RPBE//r²SCAN+rVV10 gives the etch step (*O)2SiF2 + HF(g) → (*O)SiF3 + *OH (HF breaking the Si-O back bond, with a neighbouring group of the surface as the proton's relay) on amorphous SiO2 with a surface OH concentration of 4.1 × 10¹⁴ cm⁻² (initial Si site coordination: 2 F at 1.58/1.58 Å + 2 O at 1.59/1.61 Å, A_cell = 1.45 nm²) (remark: not checked against measurements; one patch of a glass that a learned potential made; one site of one small amorphous model; the surface is metastable, as it has a lower form) an E(product) − E(separated reactants) of -0.10 eV and a lowest reaction energy found among the sites, separated reactants to product of -0.58 eV.